One impact of a neutral 25 eV Ar atom on low-quartz SiO$_{2}$(0001) with 2.8 HF per nm² in addition to 9.7 geminal silanols per nm² (incident along the normal, on a line that passes 1.49 Å from H 2.4 Å above the top and 1.65 Å from O 1.6 Å above the top, slab at 0 K) was studied in r²SCAN molecular dynamics (remark: one trajectory, not a mean), where its Ar projectile depth at deepest penetration (from the topmost host atom, positive downward) equals -0.36 Å, its minimum over time of the distance from the projectile to the nearest F atom equals 3.16 Å, its minimum over time of the distance from the projectile to the nearest H atom equals 1.76 Å, its minimum over time of the distance from the projectile to the nearest O atom equals 1.71 Å and its minimum over time of the distance from the projectile to the nearest Si atom equals 2.85 Å. Within r²SCAN molecular dynamics, one impact of a neutral 25 eV Ar atom on Si(100)-(2×1), with one H on each dimer atom, after adding 2.5 HCl per nm² (normal incidence, impact line 0.89 Å from a H atom 0.8 Å below the top and 0.40 Å from a Si atom 2.1 Å below the top, slab at 0 K) (remark: one trajectory, not a mean) is found to have an Ar projectile depth at deepest penetration (from the topmost host atom, positive downward) of 1.70 Å, a minimum over time of the distance from the projectile to the nearest Cl atom of 2.84 Å, a minimum over time of the distance from the projectile to the nearest H atom of 1.83 Å, a minimum over time of the distance from the projectile to the nearest Si atom of 1.60 Å, a largest recoil energy imparted to any one silicon atom of the target of 11.32 eV and a largest recoil energy imparted to any one hydrogen atom of the target of 2.09 eV.